1. GePdNi2Si2 (P4mm, no. 99): PBEsol+DMFT largest long-lived d-shell local moment in the paramagnetic state 0.050 μ_B, maximum instantaneous local moment of a d shell 0.968 μ_B, mass enhancement m*/m 1.129
2. CaNbNO2 (P4mm, no. 99): PBEsol+DMFT largest long-lived d-shell local moment in the paramagnetic state 0.026 μ_B, maximum instantaneous local moment of a d shell 1.452 μ_B
3. Co5PtNi2 (I4/mmm, no. 139): PBEsol+DMFT largest long-lived d-shell local moment in the paramagnetic state 1.361 μ_B, maximum instantaneous local moment of a d shell 1.805 μ_B, mass enhancement m*/m 3.120
4. Ru2Pt (I4/mmm, no. 139): PBEsol+DMFT largest long-lived d-shell local moment in the paramagnetic state 0.097 μ_B, maximum instantaneous local moment of a d shell 1.597 μ_B, mass enhancement m*/m 1.172
5. rutile NbO2, P = 2.5 GPa: PBEsol+DMFT largest long-lived d-shell local moment in the paramagnetic state 0.156 μ_B, maximum instantaneous local moment of a d shell 1.438 μ_B, mass enhancement m*/m 1.172
6. B20 RuSi, under uniaxial strain of -1% in the [110] direction: PBEsol+DMFT largest long-lived d-shell local moment in the paramagnetic state 0.019 μ_B, maximum instantaneous local moment of a d shell 1.417 μ_B
7. Ru2Ni2GeSi (P4mm): PBEsol+DMFT largest long-lived d-shell local moment in the paramagnetic state 0.432 μ_B, maximum instantaneous local moment of a d shell 1.532 μ_B, mass enhancement m*/m 1.528
8. TiIrAl (P-62m, no. 189): PBEsol+DMFT largest long-lived d-shell local moment in the paramagnetic state 0.096 μ_B, maximum instantaneous local moment of a d shell 1.571 μ_B, mass enhancement m*/m 1.107
9. Ru2AlSi (Fm-3m, no. 225): PBEsol+DMFT largest long-lived d-shell local moment in the paramagnetic state 0.011 μ_B, maximum instantaneous local moment of a d shell 1.376 μ_B, mass enhancement m*/m 1.117
10. CsCo2P2 (I4/mmm, no. 139): PBEsol+DMFT largest long-lived d-shell local moment in the paramagnetic state 0.107 μ_B, maximum instantaneous local moment of a d shell 1.391 μ_B, mass enhancement m*/m 1.217
11. SrNbNO2 (P4mm, no. 99), applied [100]–[001] shear of +1.5%: PBEsol+DMFT largest long-lived d-shell local moment in the paramagnetic state 0.065 μ_B, maximum instantaneous local moment of a d shell 1.454 μ_B
12. ScTi3N4 (Cmmm, no. 65): PBEsol+DMFT largest long-lived d-shell local moment in the paramagnetic state 0.093 μ_B, maximum instantaneous local moment of a d shell 1.422 μ_B, mass enhancement m*/m 1.163